GGA-PBEsol gives orthorhombic BaO2 in Cmcm (-3.6% uniaxial deformation along [010]) a theoretical band gap of 2.67 eV. HSE06+D3(BJ) predicts that trigonal ReTaS3Te in P3m1 has a bulk modulus of 74 GPa. vdW-DF-cx predicts that tetragonal ScAg2BO4 in I-4 (+2.4% shear deformation between [100] and [001]) has a theoretical smallest direct gap of 1.355 eV. r²SCAN gives tetragonal Mo2ZrTiSi2 in I4mm (lattice parameters set to TiZrTa2Si2 values) a density of states within about 0.2 eV of the Fermi level of 0.565 states/eV per atom. DFT-LDA gives orthorhombic SnGaAg in Fmmm a theoretical band gap of 0.00 eV. GGA-PBEsol predicts that tetragonal Mo5Hf in P4/mmm has a lowest optical phonon at the zone centre (negative if imaginary) of 84.40 cm⁻¹. HSE predicts that orthorhombic ZnAu2CaSr in Imm2 has a density of states within about 0.2 eV of the Fermi level of 0.370 states/eV per atom. PBEsol+DMFT gives ZrZnCoAl in F-43m a largest lasting moment of a d shell in the paramagnet of 0.203 μB and a largest instantaneous moment of a d shell of 1.431 μB. r²SCAN predicts that hexagonal CuLaSi in P-6m2 (lattice parameters set to LaZnSi values) (remark: doubtful: the cells may be in different spin or electronic states, so their differences needn't come from the stated change) has a density of states within about 0.2 eV of the Fermi level of 0.630 states/eV per atom, a mean Fermi velocity of 2.650 10⁵ m/s, a Drude plasma energy (mean over directions) of 2.736 eV, a Drude plasma energy (in the basal plane) of 3.109 eV, a Drude plasma energy (along c) of 1.768 eV and a resistivity times mean free path, ρλ (mean over directions) of 23.94 10⁻¹⁶ Ω m². DD-r2SCANH+SOC predicts that Cd4HgS4Te in Imm2 has a theoretical smallest direct gap of 1.205 eV. HSE06+D3(BJ) gives 1T-TaSe2 (-1.6% uniaxial deformation along [11-20]) a theoretical band gap of 0.00 eV. In experiments on unstrained TaSe2 (phase not stated), the band gap is 0 eV (a metal, no gap). PBEsol+SOC predicts that orthorhombic Sn3Co6TiZr2 in Immm has a magnetic moment of 0.50 μB/atom.